Computed values

PBEsol+D3 run on Li₂RbCsSiO₄ (P-1) (remark: doubtful: it includes the strain energy of another functional's geometry) finished: excess enthalpy over a mechanical mixture of P-1 Rb₂Li₂SiO₄ and P-1 Cs₂Li₂SiO₄ = -8.410 meV per atom